First-principles data

| Crystal | Space group | Case | Method | Remark | Result |
|---|---|---|---|---|---|
| O(2×2)/Ru(0001) surface with hcp-site O at 1/4 ML coverage | - | surface Ru atom (bonded to 9 Ru, and to Cl of the adsorbate; 1.2 Å below the adsorbate-free surface's top heavy atom; one of 3 alike) beside reacted InCl3 (split into In (on Ru) and 3 × Cl (on Ru)), 0.99 nm⁻² coverage | r2SCAN on r2SCAN+rVV10 geometries | other products may be lower | Bader charge of Ru (ground state) 0.16 e; Bader charge of Ru (with the core hole, counting its charge) -0.15 e |
| pristine RuAl (110) facet | - | surface Ru atom (bonded to 6 Al and 4 Ru, and to Sn of the adsorbate; level with the adsorbate-free surface's top heavy atom) beside reacted SnCl4 (split into Cl2Sn (on Ru) and 2 × Cl (on Al and Ru)), 1.00 nm⁻² coverage | r2SCAN on r2SCAN+rVV10 geometries | other products may be lower | Bader charge of Ru (ground state) -2.07 e; Bader charge of Ru (with the core hole, counting its charge) -1.89 e |
| interstitial Ru in amorphous Si3N4 | - | total cell charge +4, mean over cells of the lowest-energy site | r²SCAN | a learned potential made the glass; charge or spin leaves the guest in some cells; the guest binds to a flaw of the glass in some cells | Bader charge of Ru 1.27 e; net spin moment 2 μB |
| interstitial Ru in amorphous Ti42Si8N50 | - | inserted into the largest voids, then relaxed, average over sites | r²SCAN | a learned potential made the glass | Bader charge of Ru (at the easiest hop's saddle) -0.25 e; Bader volume of Ru (at the easiest hop's saddle) 18.8 Å³; magnetic moment of Ru (at the easiest hop's saddle) 0.1 μB; distance from Ru to its nearest atom (at the easiest hop's saddle) 2.09 Å |
| individual Ru atom on a substrate-free, vacancy-free h-BN single layer | - | at its adsorption site | r2SCAN+rVV10 | - | Bader charge of Ru 0.23 e; Hirshfeld moment of Ru 1.85 μB; net spin moment 2 μB; shortest Ru-B distance 2.29 Å; shortest Ru-N distance 2.36 Å |
| cubic AlNi | Pm-3m | point defect Ru_Ni | r²SCAN | - | Bader charge of Ru -3.16 e; magnetic moment of Ru 0.0 μB; relaxation volume 3.7 Å³; shortest Ru-Al distance 2.51 Å; shortest Ru-Ni distance 2.86 Å |
| pristine TiN (100) facet | - | Ru atom (bonded to 6 C, and to N of the surface) of intact adsorbed (benzene)(1,3-cyclohexadiene)ruthenium, 0.86 nm⁻² coverage | r2SCAN on r2SCAN+rVV10 geometries | partly dissociated, with a bond stretched by over 18% | Bader charge of Ru (ground state) 0.28 e; Bader charge of Ru (with the core hole, counting its charge) 0.00 e; adsorbate's gain of Bader electrons with the core hole (which overstates the charge transfer) 0.96 |
| cubic CoSi2 | Fm-3m | Ru diffusion by exchange with a vacancy, Co-site substitutional–vacancy pair, vacancy also on the Co site | r²SCAN | - | Bader charge of Ru (in the lowest state) -1.29 e; magnetic moment of Ru (in the lowest state) 0.0 μB; relaxation volume (in the lowest state) 1.5 Å³; shortest Ru-Si distance (in the lowest state) 2.33 Å |